formula	space group	method	result
Mn2Pd9As	P4/mmm	r2SCAN	3d orbital population per Mn atom (occupied states) 5.4; manganese 3d band centre (filled states only, Fermi level at zero) -2.93 eV; 4d orbital population per Pd atom (occupied states) 9.3; palladium 4d band centre (filled states only, Fermi level at zero) -2.75 eV; 4s orbital population per As atom (occupied states) 1.7; arsenic 4s band centre (filled states only, Fermi level at zero) -11.27 eV
LaPt3In2	Pnma, No. 62	r2SCAN	5d orbital population per La atom (occupied states) 2.1; lanthanum 5d band centre (filled states only, Fermi level at zero) -3.20 eV; 4f orbital population per La atom (occupied states) 0.2; lanthanum 4f band centre (filled states only, Fermi level at zero) -2.43 eV; 5d orbital population per Pt atom (occupied states) 9.0; platinum 5d band centre (filled states only, Fermi level at zero) -3.21 eV
NaI3O8	P-4, No. 81	r2SCAN	5p orbital population per I atom (occupied states) 2.2; mean energy of the filled iodine 5p states measured from the valence band edge -4.93 eV; 2p orbital population per O atom (occupied states) 4.9; mean energy of the filled oxygen 2p states measured from the valence band edge -2.16 eV
SbNSe	P2_1/c, No. 14	r2SCAN+rVV10	4p orbital population per Se atom (occupied states) 4.4; mean energy of the filled selenium 4p states measured from the valence band edge -2.52 eV
Ca3Ag4Ga2	C2/m, No. 12	r2SCAN	4d orbital population per Ag atom (occupied states) 9.8; silver 4d band centre (filled states only, Fermi level at zero) -5.07 eV; 4s orbital population per Ga atom (occupied states) 1.6; gallium 4s band centre (filled states only, Fermi level at zero) -6.10 eV; 4p orbital population per Ga atom (occupied states) 3.0; gallium 4p band centre (filled states only, Fermi level at zero) -1.98 eV
TiCoGa	R3m, No. 160	r2SCAN	4p orbital population per Ga atom (occupied states) 2.6; gallium 4p band centre (filled states only, Fermi level at zero) -3.04 eV
La6RhSn2	P-62m, No. 189	r2SCAN	5s orbital population per Sn atom (occupied states) 1.3; tin 5s band centre (filled states only, Fermi level at zero) -6.95 eV; 5p orbital population per Sn atom (occupied states) 2.9; tin 5p band centre (filled states only, Fermi level at zero) -1.60 eV
Ba6BiAs2Cl3	C2/m, No. 12	r2SCAN+rVV10	4s orbital population per As atom (occupied states) 1.8; mean energy of the filled arsenic 4s states measured from the valence band edge -8.86 eV; 4p orbital population per As atom (occupied states) 5.0; mean energy of the filled arsenic 4p states measured from the valence band edge -0.94 eV; 3p orbital population per Cl atom (occupied states) 5.8; mean energy of the filled chlorine 3p states measured from the valence band edge -5.13 eV
C8H8Br2CoN4	I4_122, No. 98	r2SCAN+rVV10	1s orbital population per H atom (occupied states) 0.6; mean energy of the filled hydrogen 1s states measured from the valence band edge -6.52 eV; 4p orbital population per Br atom (occupied states) 5.7; mean energy of the filled bromine 4p states measured from the valence band edge -1.37 eV
Ti5Sn	Cmmm, No. 65	r2SCAN	3d orbital population per Ti atom (occupied states) 2.9; titanium 3d band centre (filled states only, Fermi level at zero) -1.33 eV; 5s orbital population per Sn atom (occupied states) 1.4; tin 5s band centre (filled states only, Fermi level at zero) -8.28 eV; 5p orbital population per Sn atom (occupied states) 3.4; tin 5p band centre (filled states only, Fermi level at zero) -3.10 eV
FrAlSe2	C2/c, No. 15	r2SCAN+rVV10	3p orbital population per Al atom (occupied states) 1.7; 4p orbital population per Se atom (occupied states) 4.8; mean energy of the filled selenium 4p states measured from the valence band edge -1.65 eV
La2Mn3CuGe4	P-4m2, No. 115	r2SCAN	3d orbital population per Cu atom (occupied states) 9.7; copper 3d band centre (filled states only, Fermi level at zero) -3.33 eV; 4s orbital population per Ge atom (occupied states) 1.4; germanium 4s band centre (filled states only, Fermi level at zero) -9.02 eV; 4p orbital population per Ge atom (occupied states) 3.2; germanium 4p band centre (filled states only, Fermi level at zero) -2.99 eV
Ca2FePt3Si4	P-4m2, No. 115	r2SCAN	3d orbital population per Fe atom (occupied states) 6.8; iron 3d band centre (filled states only, Fermi level at zero) -2.41 eV; 5d orbital population per Pt atom (occupied states) 9.0; platinum 5d band centre (filled states only, Fermi level at zero) -4.48 eV; 3p orbital population per Si atom (occupied states) 3.1; silicon 3p band centre (filled states only, Fermi level at zero) -3.81 eV
Sr4AlSn8	Pmm2, No. 25	r2SCAN	3p orbital population per Al atom (occupied states) 2.3; aluminum 3p band centre (filled states only, Fermi level at zero) -3.86 eV; 5s orbital population per Sn atom (occupied states) 1.6; tin 5s band centre (filled states only, Fermi level at zero) -6.90 eV; 5p orbital population per Sn atom (occupied states) 3.0; tin 5p band centre (filled states only, Fermi level at zero) -2.06 eV
Ca6ZnGa5	Cmmm	r2SCAN	3d orbital population per Zn atom (occupied states) 10; zinc 3d band centre (filled states only, Fermi level at zero) -7.25 eV; 4s orbital population per Ga atom (occupied states) 1.6; gallium 4s band centre (filled states only, Fermi level at zero) -5.83 eV; 4p orbital population per Ga atom (occupied states) 2.8; gallium 4p band centre (filled states only, Fermi level at zero) -1.42 eV
LaBiO2S	P2_1/m, No. 11	r2SCAN	6p orbital population per Bi atom (occupied states) 1.5; mean energy of the filled bismuth 6p states measured from the valence band edge -3.70 eV; 2p orbital population per O atom (occupied states) 4.9; mean energy of the filled oxygen 2p states measured from the valence band edge -2.93 eV; 3p orbital population per S atom (occupied states) 4.8; mean energy of the filled sulfur 3p states measured from the valence band edge -0.90 eV
CsPbPSe4	P21/m	r2SCAN+rVV10	5p orbital population per Cs atom (occupied states) 6.0; mean energy of the filled cesium 5p states measured from the valence band edge -7.94 eV; 6s orbital population per Pb atom (occupied states) 2.0; mean energy of the filled lead 6s states measured from the valence band edge -6.82 eV; 6p orbital population per Pb atom (occupied states) 1.5; 3p orbital population per P atom (occupied states) 2.9
La3SnO	Cmmm	r2SCAN+rVV10	5p orbital population per Sn atom (occupied states) 2.8; tin 5p band centre (filled states only, Fermi level at zero) -1.97 eV; 2p orbital population per O atom (occupied states) 4.7; oxygen 2p band centre (filled states only, Fermi level at zero) -5.48 eV
Ca2Zn2Si3	Cmcm	r2SCAN	3d orbital population per Zn atom (occupied states) 10; zinc 3d band centre (filled states only, Fermi level at zero) -8.35 eV; 3p orbital population per Si atom (occupied states) 3.8; silicon 3p band centre (filled states only, Fermi level at zero) -3.52 eV
LuCo6Ge6	P6/mmm	r2SCAN	4s orbital population per Ge atom (occupied states) 1.4; germanium 4s band centre (filled states only, Fermi level at zero) -9.39 eV; 4p orbital population per Ge atom (occupied states) 2.9; germanium 4p band centre (filled states only, Fermi level at zero) -4.27 eV
BaNiIO6	P312, No. 149	r2SCAN	5p orbital population per Ba atom (occupied states) 5.9; mean energy of the filled barium 5p states measured from the valence band edge -11.12 eV; 3d orbital population per Ni atom (occupied states) 8.1; mean energy of the filled nickel 3d states measured from the valence band edge -2.58 eV; 5p orbital population per I atom (occupied states) 1.4; mean energy of the filled iodine 5p states measured from the valence band edge -7.08 eV
Cs4SbBr	C2/c, No. 15	r2SCAN+rVV10	5p orbital population per Cs atom (occupied states) 6.0; mean energy of the filled cesium 5p states measured from the valence band edge -10.00 eV; 5s orbital population per Sb atom (occupied states) 1.8; mean energy of the filled antimony 5s states measured from the valence band edge -7.10 eV; 5p orbital population per Sb atom (occupied states) 4.7; mean energy of the filled antimony 5p states measured from the valence band edge -0.29 eV
TlUCl5	C2/c	r2SCAN+U	3p orbital population per Cl atom (occupied states) 5.3; mean energy of the filled chlorine 3p states measured from the valence band edge -2.26 eV
MgIrSn	F-43m	r2SCAN	5d orbital population per Ir atom (occupied states) 8.5; iridium 5d band centre (filled states only, Fermi level at zero) -2.51 eV; 5s orbital population per Sn atom (occupied states) 1.6; tin 5s band centre (filled states only, Fermi level at zero) -7.87 eV; 5p orbital population per Sn atom (occupied states) 2.9; tin 5p band centre (filled states only, Fermi level at zero) -3.47 eV
LiAc4AuO8	Cmmm, No. 65	r2SCAN	5d orbital population per Au atom (occupied states) 8.8; mean energy of the filled gold 5d states measured from the valence band edge -4.32 eV; 6d orbital population per Ac atom (occupied states) 1.1; mean energy of the filled actinium 6d states measured from the valence band edge -1.83 eV; 5f orbital population per Ac atom (occupied states) 0.4; mean energy of the filled actinium 5f states measured from the valence band edge -1.29 eV
CaRh2Ge2	I4/mmm, No. 139	r2SCAN	4d orbital population per Rh atom (occupied states) 8.4; rhodium 4d band centre (filled states only, Fermi level at zero) -3.01 eV; 4s orbital population per Ge atom (occupied states) 1.5; germanium 4s band centre (filled states only, Fermi level at zero) -9.30 eV; 4p orbital population per Ge atom (occupied states) 3.0; germanium 4p band centre (filled states only, Fermi level at zero) -3.70 eV
LaCuAl4	Cmcm, No. 63	r2SCAN	5d orbital population per La atom (occupied states) 2.7; lanthanum 5d band centre (filled states only, Fermi level at zero) -2.57 eV; 4f orbital population per La atom (occupied states) 0.2; lanthanum 4f band centre (filled states only, Fermi level at zero) -1.59 eV; 3d orbital population per Cu atom (occupied states) 9.7; copper 3d band centre (filled states only, Fermi level at zero) -4.38 eV
Ba4PuS6	R-3c	r2SCAN+rVV10	5p orbital population per Ba atom (occupied states) 6.0; mean energy of the filled barium 5p states measured from the valence band edge -12.12 eV; 6d orbital population per Pu atom (occupied states) 2.6; 5f orbital population per Pu atom (occupied states) 5.1; mean energy of the filled plutonium 5f states measured from the valence band edge -1.05 eV; 3p orbital population per S atom (occupied states) 5.1
Sc6PdZn5	Cmmm, No. 65	r2SCAN	3d orbital population per Sc atom (occupied states) 2.1; scandium 3d band centre (filled states only, Fermi level at zero) -1.70 eV; 4d orbital population per Pd atom (occupied states) 9.3; palladium 4d band centre (filled states only, Fermi level at zero) -3.64 eV; 3d orbital population per Zn atom (occupied states) 9.9; zinc 3d band centre (filled states only, Fermi level at zero) -7.28 eV
Y2Ni3P4	P-4m2	r2SCAN	4d orbital population per Y atom (occupied states) 2.3; 3d orbital population per Ni atom (occupied states) 8.9; nickel 3d band centre (filled states only, Fermi level at zero) -2.55 eV; 3p orbital population per P atom (occupied states) 3.7; phosphorus 3p band centre (filled states only, Fermi level at zero) -4.74 eV
Pb2AcUS6	R3, No. 146	r2SCAN+rVV10	6s orbital population per Pb atom (occupied states) 1.9; mean energy of the filled lead 6s states measured from the valence band edge -6.48 eV; 6p orbital population per Pb atom (occupied states) 1.4; 6d orbital population per Ac atom (occupied states) 1.7; 5f orbital population per Ac atom (occupied states) 0.5; mean energy of the filled actinium 5f states measured from the valence band edge -3.02 eV
La12Ni6P	Im-3, No. 204	r2SCAN	3p orbital population per P atom (occupied states) 3.9; phosphorus 3p band centre (filled states only, Fermi level at zero) -2.65 eV